Computed values

Compound & Symmetry & System & Theory & Share of the lattice thermal conductivity that is tunnelling between modes at 300 K by the Boltzmann equation in r2SCAN, with one element's mass changed [%] & Share of the heat-carrying phonons' scattering that is by four-phonon collisions at 300 K by the Boltzmann equation in r2SCAN, with one element's mass changed [%] & Free path beyond which half of the heat is carried at 300 K by the Boltzmann equation in r2SCAN, with one element's mass changed [nm] & Lattice thermal conductivity along a at 300 K by the Boltzmann equation in r2SCAN, with one element's mass changed [W/(m K)] & Lattice thermal conductivity along b at 300 K by the Boltzmann equation in r2SCAN, with one element's mass changed [W/(m K)] & Lattice thermal conductivity along c at 300 K by the Boltzmann equation in r2SCAN, with one element's mass changed [W/(m K)] \\
\hline
Ge2SiO6 & P42/mnm & temperature: 300, grain: 20, mass of: Si, mass: 72.6 & Boltzmann equation in r²SCAN, with Si's mass set to 72.6 & 2.28 & 2.2 & 83.6 & 37.20 & 37.20 & 54.35 \\